DFT results

* CuAl2-type iron digermanide, In_Ge defect, 1 out of 16: r²SCAN (remark: doubtful) net spin moment of the cell 14.32 μB
* tetragonal La₂VPt₃Si₄ [P4̄m2, no. 115], Zn_Si defect (site 2 of 3), 1 out of 16: HSE06 (remark: doubtful) net spin moment of the cell 10.51 μB
* triclinic HgZnC₄N₄Se₄ [P1, no. 1], neutral Nᵢ defect, 28 atoms/cell: MGGAC net spin moment of the cell 1 μB, largest spin moment on one atom 0.400 μB
* Rb3NaRu2O8 [P-3m1], neutral Rb interstitial, 28-atom cell: LDA net spin moment of the cell 7 μB, largest spin moment on one atom 0.698 μB
* orthorhombic Ga₂TaSbO₈ [Cmmm, no. 65], neutral Va_Ga defect, 24 atoms/cell: r²SCAN net spin moment of the cell 3 μB, largest spin moment on one atom 0.801 μB
* orthorhombic MgSnO₂ [Fmm2, no. 42], neutral Va_Sn defect (site 2 of 2), 36 atoms/cell: LDA net spin moment of the cell 0.007 μB, largest spin moment on one atom 0.001 μB
* L12 MnNi₃ [Pm3̄m, no. 221], Sn_Ni defect, 1 out of 24: GAM (remark: doubtful) net spin moment of the cell 41.02 μB
* monoclinic Ta₃NbO₁₀ [Cm, no. 8], N_O defect (site 8 of 8), doped with 10% nitrogen: optB86b-vdW net spin moment of the cell 1 μB, largest spin moment on one atom 0.468 μB
* CaPb₂Br₆, Te_Br defect (next to 3 Pb) in a sheet, 1 out of 18: r2SCAN+rVV10 net spin moment of the cell 1 μB, largest spin moment on one atom 0.515 μB
* tetragonal Ga₄NP₂As [P4̄m2, no. 115], neutral Ga_As defect, 32 atoms/cell: HSE06 (remark: doubtful) net spin moment of the cell 0.000 μB
* trigonal Bi₃Te₂S [P3̄m1, no. 164], W_Bi defect (next to 3 S), doped with 16.7% tungsten: rSCAN net spin moment of the cell 3.001 μB, largest spin moment on one atom 2.590 μB
* Sr2CaMoO6 [P21/c], V substituting for Mo, 1 in 4: r2SCAN+D3(BJ)-ATM net spin moment of the cell 1 μB, largest spin moment on one atom 0.237 μB
* Ca4IrO6 [R-3c], V substituting for Ir, 1 in 4: r²SCAN net spin moment of the cell 2 μB, largest spin moment on one atom 0.447 μB
* monoclinic KBPO₄F [Cc, no. 9], neutral Va_F defect, 48 atoms/cell: r²SCAN net spin moment of the cell 1 μB, largest spin moment on one atom 0.195 μB
* triclinic silica [P1, no. 1], Sb_Si defect (site 1 of 4), 1 out of 16: LDA net spin moment of the cell 1 μB, largest spin moment on one atom 0.347 μB
* Na2TlFeO4 [P2/m], Sn substituting for Tl, 1 in 4: r2SCAN+rVV10 (remark: doubtful) net spin moment of the cell 0.000 μB, largest spin moment on one atom 3.959 μB
* trigonal In₅Ga₃Se₅S₃ [P3m1, no. 156], neutral Va_In defect (site 4 of 5), 48 atoms/cell: r2SCAN+D3(BJ) (remark: doubtful: the moment doesn't fit the electron count, so bands are partly filled on this k-mesh) net spin moment of the cell 0.875 μB, largest spin moment on one atom 0.090 μB
* tetragonal Rb₂NaMnF₆ [I4/mmm, no. 139], Zn_Mn defect, 1 out of 4: N12 net spin moment of the cell 11 μB, largest spin moment on one atom 3.361 μB
* monoclinic Co₂Mn₃O₈ [C2/m, no. 12], neutral Mn_Co defect, 26 atoms/cell: r2SCAN+rVV10 net spin moment of the cell 4 μB, largest spin moment on one atom 4.059 μB
* tetragonal copper cadmium germanium selenide, Bi_Cd defect, 1 out of 5: GGA-PBEsol (remark: doubtful: the moment doesn't fit the electron count, so bands are partly filled on this k-mesh) net spin moment of the cell 0.554 μB, largest spin moment on one atom 0.067 μB
* tetragonal KLi₂F₃ [I4/mmm, no. 139], neutral Va_Li defect, 54 atoms/cell: GGA-PBEsol net spin moment of the cell 1 μB, largest spin moment on one atom 0.104 μB
* triclinic Ag₂CuPO₄ [P1, no. 1], neutral Va_Ag defect (5-fold site), 32 atoms/cell: PBEsol0 net spin moment of the cell 0.999 μB, largest spin moment on one atom 0.729 μB
* RbLiBr2 [Immm], neutral Li vacancy, 40-atom cell: r2SCAN+D4 net spin moment of the cell 1 μB, largest spin moment on one atom 0.358 μB
* CaWO4 [I41/a], Bi substituting for Ca, 25% Bi: r²SCAN net spin moment of the cell 1 μB, largest spin moment on one atom 0.252 μB